DFT (r2SCAN) gives the complex formed by an O interstitial defect and a Se substitutional in diamond cubic Si (Fd-3m, cubic) (charge +2) (remark: such values missed their lab check; one k-point can split like atoms by about 0.3 eV; the frozen core may make Si's shifts 10 to 20% too large) a Si 2p binding energy shift relative to defect-free bulk in the initial-state approximation (single atom 1.5 Å from the defect centre) of 1.81 eV, a mean initial-state Si 2p binding energy shift of 2 atoms at 2.9 Å from the defect centre, relative to the pristine crystal of 1.54 eV, a Si 2p binding energy shift relative to defect-free bulk in the initial-state approximation (single atom 3.0 Å from the defect centre) of 0.87 eV, a mean initial-state Si 2p binding energy shift of 2 atoms at 3.3 Å from the defect centre, relative to the pristine crystal of 0.53 eV, an initial-state ΔEB(Si 2p) w.r.t. perfect crystal (avg. of 2 atoms at r = 3.6 Å from defect center, lower-valued of 2 site types at this r) of 0.68 eV and an initial-state Si 2p core-level binding energy shift relative to the pristine crystal for an atom 3.6 Å from the defect center (higher value of 2 inequivalent site types at that distance) of 1.41 eV.